r2SCAN+rVV10 run on one CH4 molecule on free-standing monolayer h-BN with a ten-atom hole (two fused rings) whose 8 rim atoms each carry one H, the relaxed defect's two sides differ, and one is called the upper finished: change in zero-point energy on going from the free gas to the transition state for passing through = 0.062 eV